First-principles data

| Compound | Symmetry | System | Theory | Remark | Magnetic moment [μ_B/atom] |
|---|---|---|---|---|---|
| (110)-oriented Ti4NiZn surface | P4/mmm, No. 123 | 8.4 Å film | r2SCAN+rVV10 | - | 0.36 |
| CrMn2Al | P4/mmm, No. 123 | - | r2SCAN | doubtful | 0.69 |
| OsO2Cl2 | I4/mmm, No. 139 | - | r2SCAN+D3(BJ) | - | 0.16 |
| (110)-oriented K2NaCrH6 surface | Fm-3m, No. 225 | 11.4 Å film | r2SCAN | - | 0.30 |
| Fe5Co4Ni | P4/m | (110) surface, 8.8 Å film | r2SCAN | - | 2.34 |
| Ir2CoZn | - | (100) surface slab, about 9 Å thick | vdW-DF-C09 | - | 0.21 |
| Y2Cr2CSi2 | C2/m | (100) surface, 8.5 Å film | r2SCAN+rVV10 | - | 0.74 |
| CrSiTe3 | R-3 | sheet, 2 layers | LDA | - | 0.60 |
| Fe2Pt3Al | Cmmm, No. 65 | - | PBEsol | - | 1.08 |
| (001)-oriented ScCr2Te4 surface | C2/m, No. 12 | 6.1 Å film | LDA | - | 0.25 |
| (001)-oriented europium(II) hydride surface | Pnma, No. 62 | 3.5 Å film | r2SCAN | - | 2.33 |
| LiPrGe | P-62m, No. 189 | - | r2SCAN | - | 0.67 |
| Mn2NiO8 | P-3, No. 147 | - | HSE06 | - | 0.18 |
| (001)-oriented Ru2CoAl2 surface | I4/mmm, No. 139 | 7.0 Å film | HSE06 | - | 0.62 |
| (11-20)-oriented Mn4NiAuN2 surface | P-6m2, No. 187 | 4.2 Å film | HSEsol | - | 2.04 |
| (100)-oriented LaNi9In2 surface | P4/mbm, No. 127 | 4.1 Å film | HSE06 | - | 0.62 |
| Mn10B4GaGe | I422 | - | PBEsol | - | 0.93 |
| (100)-oriented FeCoPt surface | I4mm, No. 107 | 5.3 Å film | r2SCAN | - | 1.83 |
| Sr2LaFe3O9 | P-3m1, No. 164 | - | PBEsol | - | 0.64 |
| PdCuBr6 | C2/m, No. 12 | - | rVV10 | - | 0.06 |
| Co2AgAl2 | I4/mmm | - | r2SCAN | - | 0.54 |
| (11-20)-oriented La2CoNiO6 surface | R-3, No. 148 | 5.4 Å film | HSE12s | - | 0.30 |
| HfFe2Al | Immm | - | optB88-vdW | - | 0.21 |
| (110)-oriented Ni4Cu surface | I4/m, No. 87 | 7.8 Å film | vdW-DF-cx | - | 0.47 |
| UPtSn | P-62m, No. 189 | - | r2SCAN | - | 0.98 |
| Ca2Cr3O8 | C2/m, No. 12 | - | r2SCAN | - | 0.46 |
| (100)-oriented Co3PtNi2 surface | C2/m, No. 12 | 11.4 Å film | r2SCAN | - | 1.27 |
| La2YMn4Sn4 | Immm, No. 71 | - | HSEsol | not the ground state | 1.56 |
| (110)-oriented MoGaO4 surface | I41md, No. 109 | 6.9 Å film | HSE06 | - | 0.17 |
| (100)-oriented Sc5Co2In4 surface | Pbam, No. 55 | 3.7 Å film | PBEsol | - | 0.11 |
| FeIrB | Fdd2, No. 43 | - | r2SCAN | - | 0.97 |
| MnAu2Ag6 | C2/m | (001) surface, 6.0 Å film | PBEsol | - | 0.46 |